Calculated properties

[HSE06] La5Cu4Zn in P4/mmm, (101) surface, 14.1 Å film: density of states within about 0.2 eV of the Fermi level = 0.667 states/eV per atom
[r²SCAN+rVV10] MgY3O in C2/m, #12: density of states within about 0.4 eV of the Fermi level = 0.601 states/eV per atom
[rVV10] ZrTi2SnS8 in P2/m, Sb substituting for Sn, 1 in 4: substitution energy = 0.6 eV
[r2SCAN] ScTe3 in Cmcm, #63, two-dimensional crystal, 1-layer (remark: doubtful: it includes the strain energy of another functional's geometry): energy of formation = -0.8 eV per atom
[optB88-vdW] K2CdSnS4 in I-42m, #121, (001) slab, film thickness 13.4 Å: electron affinity = 5.7 eV
[r2SCAN] LaHfAu2Ga2 in P-6m2, #187: lattice constant a = 4.455 Å, lattice constant c = 7.284 Å, density = 11.28 g/cm³, mean distance to the nearest neighbour = 2.761 Å, shortest distance between two atoms = 2.574 Å
[rev-vdW-DF2] Ge2BiSb3Te8 in Pm, #6 (remark: doubtful: the gap is so narrow that the bands may be inverted): hole mass (harmonic mean over directions) = 0.056 m_e
[PBEsol] RuNi3Ge2 in Pmc21: calculated band gap = 0.0 eV
[HSE06] Nb2WAlC2 in P3m1, #156, V_{Nb}^0 (site 4 of 4), 48-site supercell, all Δμ = 0 relative to the elemental phases (remark: doubtful: it includes the strain energy of another functional's geometry): defect formation energy = 4.8 eV
[PBEsol] Mg2PdBi in P4/mmm: density of states within about 0.4 eV of the Fermi level = 0.356 states/eV per atom
[vdW-DF-cx] In2ZrTe3 in C2/m, #12, (010) slab, film thickness 19.2 Å (remark: doubtful: it includes the strain energy of another functional's geometry): surface energy = 0.7 J/m²
[r2SCAN] CoGa2Al6 in P31m, #157, V_{Ga}^0, 54-atom supercell: mean outward shift of the defect site's first shell of neighbours = -0.140 Å, largest shift of a host atom = 0.204 Å
[BLYP] L12 Ni3Sn in Pm-3m, #221, Ti_{Sn}, doped with 25% titanium: density of states within about 0.4 eV of the Fermi level = 0.729 states/eV per atom
[r2SCAN] Au2AgSn4 in R-3m, Ga substituting for Sn (4-fold site), 6.25% Ga: density of states within about 0.4 eV of the Fermi level = 0.363 states/eV per atom
[r²SCAN+SOC] TaAu5 in P-62m, #189, (10-10) slab, film thickness 4.3 Å: density of states within about 0.2 eV of the Fermi level = 1.061 states/eV per atom
[HSEsol] copper(II) tantalate (CuTa2O6) in P-1, #2, (100) slab, film thickness 10.9 Å (remark: not the ground state): net moment = 0.1 μB per atom
[HSE06] Sr2Pt3InGe4 in P-4m2, #115, Pt_{Ge}^0 (site 2 of 3), 30-site supercell, all Δμ = 0 relative to the elemental phases (remark: doubtful: it includes the strain energy of another functional's geometry): defect formation energy = 0.6 eV
[HSE06] Fr2WOCl5 in I4mm, #107, (100) slab, film thickness 10.7 Å: calculated band gap = 0.0 eV
[PBEsol+D3(BJ)] Ca2SiTe3Se in Amm2, #38 (remark: doubtful: it includes the strain energy of another functional's geometry): energy of mixing from Ca2SiSe4 and Ca2SiTe4 in the Cmmm structure = 31.91 meV/atom
[PET-MAD-S 1.6 (machine-learned potential)] Sr3Au2Sn in P4/mmm, #123, (101) slab, film thickness 10.8 Å: surface energy = 0.8 J/m²
[v2-sregTM] HfCu2 in I4/mmm, #139, (110) slab, film thickness 4.6 Å: density of states within about 0.2 eV of the Fermi level = 0.463 states/eV per atom
[HSE12] Ti2CuAl4 in R3m, (11-20) surface, 4.2 Å film (remark: doubtful: the cells may differ in a second way, such as a distortion that only some of them made, so their differences needn't come from the stated change): density of states within about 0.2 eV of the Fermi level = 0.414 states/eV per atom
[r2SCAN] Zn8S5Te3 in P3m1, #156, Hg_{Zn} (site 6 of 8), 1 out of 32: calculated widest gap near the Fermi level = 0.555 eV, calculated gap between filled and empty levels = 0.555 eV
[OFR2] Nb2W2STe7 in P3m1: density of states within about 0.4 eV of the Fermi level = 0.493 states/eV per atom
[HISS+SOC] LuAu3 in Pmmn, (100) surface, 9.8 Å film (remark: doubtful): density of states within about 0.2 eV of the Fermi level = 0.333 states/eV per atom
[HSE06] iridium monoboride (IrB) in Cmcm, #63, (100) slab, film thickness 6.0 Å (remark: doubtful: it includes the strain energy of another functional's geometry): surface energy = 2.7 J/m²
[evGW0@r²SCAN] Hg5O4Cl2 in Ibam, #72, O_{i}^0, 44-atom supercell: calculated widest gap near the Fermi level = 1.426 eV, calculated gap between filled and empty levels = 1.426 eV
[vdW-DF-cx] Mg2Pd3Zn4 in C2/m, (100) surface, 8.3 Å film (remark: doubtful: it includes the strain energy of another functional's geometry): surface energy = 1.8 J/m²
[r²SCAN+SOC] SrPt2CuSi2 in P-3m1, #164, As_{Si}, 1 out of 8: density of states within about 0.4 eV of the Fermi level = 0.343 states/eV per atom
[HSE06] Sr2Ag4SnGe3 in C222, #21: density of states within about 0.4 eV of the Fermi level = 0.355 states/eV per atom
[HSE06] V5RhSi2 in P-4m2, #115: density of states within about 0.4 eV of the Fermi level = 0.476 states/eV per atom
[PBEsol] MgZrSn in P4/nmm, #129 (remark: without LO-TO splitting): top optical phonon = 311 cm⁻¹